Computed values

Q: What does r2SCAN give for a neutral O vacancy in Ba2V2O7 in P-1?
A: The net magnetic moment of the vacancy supercell relative to the pristine supercell is 0.00 Bohr magnetons.

Q: What does r2SCAN give for Zr5Pd5Cu2Au8 in P2/c?
A: The magnetic moment is 0.00 μB/atom.

Q: What does HSE06 give for Ba4Al5SiAsO12 in I-4?
A: The calculated smallest valence-to-conduction band separation at the same k-point is 2.17 eV and the calculated band gap in the presence of spin-orbit coupling is 2.12 eV.

Task: estimate the r2SCAN result for Ru4GdCsSi4 in P4/mmm.
Answer: formation energy per atom -0.60 eV per atom

Task: estimate the r2SCAN result for the (100) PdLa4O7 surface in C2/m.
Answer: surface formation energy 1.02 J/m2

Task: estimate the r2SCAN+rVV10 result for LiGaTe2 in Pna21.
Answer: formation energy per atom -0.71 eV per atom

Task: estimate the r2SCAN+U result for W8Sn8O33 in P1.
Answer: average volume per atom 13.6 A^3/atom

Q: What does r2SCAN give for the (0001) Ti4C3Sb surface in P63/mmc?
A: The workfunction is 5.21 eV.

Task: estimate the HSE06 result for orthorhombic KSCN.
Answer: calculated smallest valence-to-conduction band separation at the same k-point 5.29 eV

Task: estimate the r2SCAN result for Ni8YCa4Si2 in I41/a.
Answer: magnetic moment 0.00 μB/atom

Q: What does r2SCAN+rVV10, against HSE06's band edges give for interstitial H in Al4SnSb2Te in I-4?
A: The EC − ED is 0.87 eV, the acceptor ionization energy is 0.58 eV, the depth of the defect's deepest level from the nearer band edge is 0.58 eV and the formation energy of H_i⁺ at the VBM is 0.78 eV.

Q: What does r2SCANh give for Ta2Ni2Mg2O9 in P-3c1?
A: The calculated energy gap is 4.55 eV.

Q: What does r2SCAN give for the v_O^{×} defect in AlCsGeO4 in Pma2 (O-rich)?
A: The E_f is 3.63 eV.

Task: estimate the r2SCAN result for CeSi2 in I41/amd (elements: metals) (remark: another defect is cheaper).
Answer: lowest antisite pair formation energy 5.22 eV

Task: estimate the r2SCAN+rVV10 result for Pd6Ge2S in P-62m.
Answer: shear modulus 25 GPa and Young modulus 73 GPa

Q: What does r2SCAN+rVV10 give for SrLi2S2 in P-3m1?
A: The shear modulus is 34 GPa and the Young modulus is 83 GPa.

Task: estimate the r2SCAN result for Pd29Se4 in P-42m (remark: the magnetic order is undecided).
Answer: maximum local moment m_max 0.46 Bohr magnetons, μ_0M_s 0.15 T, spin polarization ratio at the Fermi energy (absolute value) 58 % and energy of the lowest non-ferromagnetic order relative to the ferromagnetic state 0.0 meV per magnetic atom

Task: estimate the r2SCAN+rVV10 result for AlPd5Na2I2Br2 in I4/mmm.
Answer: E_compound − E_competing phases 37 meV atom⁻¹ and Fermi-level density of states 0.15 per eV per atom

Task: estimate the r2SCAN result for NaBTeO5 in Pna21.
Answer: formation energy per atom -1.75 eV per atom

Q: What does r2SCAN give for Ni2ZnSi3 in R3m?
A: The bulk modulus B0 is 158 GPa.

Q: What does r2SCAN+rVV10 give for CsScTe3 in Cmcm?
A: The density is 4.97 g/cm3, the E_compound − E_competing phases is 157 meV atom⁻¹, the atomization energy per atom is 3.55 eV per atom and the Fermi-level density of states is 0.63 per eV per atom.

Task: estimate the r2SCAN+rVV10 result for the (11-2) surface of BiO(AsO4) in C2/c.
Answer: ionization potential (semilocal DFT) 7.72 eV and semilocal EA 6.26 eV

Task: estimate the r2SCAN+D4 result for SbAs in R3m.
Answer: bulk modulus B0 43 GPa

Task: estimate the r2SCAN+rVV10 result for Cs2NaInCl6 in Fm-3m.
Answer: shear modulus 15 GPa and Young modulus 38 GPa

Task: estimate the r2SCAN result for AlTaTi2 in I4/mmm.
Answer: formation energy per atom -0.20 eV per atom

Q: What does r2SCAN give for CdTl2O2 in R-3m?
A: The bulk modulus B0 is 33 GPa.

Q: What does HSE06 give for In11Ga12Sn2P23 in P3m1?
A: The calculated energy gap is 0.80 eV.

Q: What does r2SCAN+U give for FeAsO3 in R-3 (element: O)?
A: The energy to create one oxygen vacancy on a crystal facet is 3.54 eV.

Q: What does r2SCAN give for V7LiO16 in Pm (remark: the magnetic order is undecided)?
A: The magnetic moment is 0.17 μB/atom.

Q: What does r2SCAN give for NiY3Si3 in Imm2 (remark: the magnetic order is undecided)?
A: The maximum local moment m_max is 0.11 Bohr magnetons, the μ_0M_s is 0.06 T and the spin polarization ratio at the Fermi energy (absolute value) is 20 %.

Q: What does r2SCAN+rVV10 give for the (1-10) Nb2Se9 surface in P-1?
A: The surface formation energy is 0.17 J/m2.

Task: estimate the r2SCAN result for claudetite II (As2O3) in P21/c.
Answer: high-frequency dielectric constant 3.57, wavenumber of the lowest optical phonon at the Γ point 26 cm^-1 and highest zone-centre phonon wavenumber with the longitudinal-optical (LO) correction 852 cm^-1